Formula  Symmetry  System  Theory  Remark  Result
rutile TiO2  P42/mnm  Fe on Ti's site, charge +2, spin 2, about Cs symmetry, nucleus: O with 1 Fe at 1.76 Å and 2 Ti at 2.08 to 2.18 Å, 1.76 Å from the atom with the most spin, mean of 2 alike  HSE06 hybrid DFT  -  principal component of A(¹⁷O) with the smallest absolute value -3.76 MHz; oxygen-17 hyperfine interaction tensor eigenvalue with the middle absolute value 9.48 MHz; principal component of A(¹⁷O) with the largest absolute value -30.1 MHz; core contribution to the ¹⁷O Fermi contact term 8.94 MHz
reaction of the OH⁻ anion with SiH2(OH)–Ge(GeH3)3 (model compound for SiGe) that cleaves the Si–Ge linkage in water  -  associative pathway, 3 additional explicit waters, etchant concentration 1 mol/L  ωB97M-V/SMD//B3LYP-D4  this method missed its lab check  product complex (PC) electronic energy relative to infinitely separated reactants -151.9 kJ/mol
amorphous phase of In-Ga-Zn-O with 2:1:1 cation stoichiometry  -  Ga atom (bonded to 4 O; 3.56 Å from the defect) at an O vacancy (charge +2; the missing O was bonded to 1 In, 1 Ga and 2 Zn; nearest metals Zn at 1.9 Å, In at 2.4 Å, Zn at 2.8 Å, Ga at 2.8 Å and Ga at 3.6 Å)  r2SCAN meta-GGA  such values missed their lab check; a learned potential made the glass; includes a lasting rearrangement of the glass  ⁷¹Ga quadrupolar coupling constant C_Q -13.7 MHz; quadrupolar asymmetry parameter ηQ 0.75
amorphous phase of In-Ga-Zn-O with 4:1:1 cation stoichiometry  -  O atom (bonded to 2 In and 1 Ga; 3.66 Å from the defect) at an O vacancy (charge 0; the missing O was bonded to 3 In and 1 Ga; nearest metals Ga at 1.5 Å, In at 1.8 Å, In at 2.3 Å, In at 2.8 Å and In at 3.8 Å)  r2SCAN meta-GGA  not checked against measurements; a learned potential made the glass; with the core hole its sign may differ  O 1s XPS binding energy shift (initial-state approximation) referenced to the mean of all O sites in the defect-free film -0.16 eV; O 1s binding energy shift without final-state effects, relative to the same atom in the absence of the defect -0.01 eV
reaction Ru(cymene)* + O* → Ru(cyclo[C(CH(CH2)(CH3))CHCHC(CH3)CHCH])* + OH* on Ru(10-15)  -  cymene: p-cymene  harmonic transition-state theory on r2SCAN+rVV10//rev-vdW-DF2  the same calculation in rev-vdW-DF2 missed its lab check on barriers  log10 k_fwd (s⁻¹ per site, unit coverages) at 200 °C -3.2; log10 k_fwd (s⁻¹ per site, unit coverages) at 300 °C -0.4; log10 k_fwd (s⁻¹ per site, unit coverages) at 400 °C 1.5; log10 of the reverse rate coefficient in s⁻¹ per surface site at 300 °C, for unit coverages of the reacting species -0.5
Al1 N1  -  point defect Zr_Al, spin magnetic moments of 0 and 1 μB in charge states +1 and 0, respectively  DD-r2SCAN  such values missed their lab check  full width at half maximum of the emission band at 0 K for hole capture at charge 0 0.52 eV
amorphous Si3N4 with 4.3 NH2 and 4.3 NH per nm²  -  tricarbonyl(trimethylenemethane)ruthenium adsorbed on a full inhibitor layer of dichlorodimethylsilane (bound by SiMe2Cl2 + H* → SiC2H6Cl* + HCl; 2.6 per nm²), 1.16 nm² cell  ωB97M-V//r2SCAN+rVV10  not checked against measurements; one patch of a glass that a learned potential made; the slab has a lower form  E_ads of the molecule (negative = bound) -0.61 eV
uncoated Cu2O(111) substrate  -  ordered monolayer of the thiol C6H6S (R-SH → RS* + H*, R = phenyl, H* on a surface anion), 4.84 molecules/nm², 3 per cell  BEEF-vdW on rev-vdW-DF2 geometries  not checked against measurements; a non-stoichiometric surface may be more stable; the molecules pull a cation off the surface, and may etch it  ΔE_rxn per molecule (vs uncoated surface + gas, negative if favourable) -1.51 eV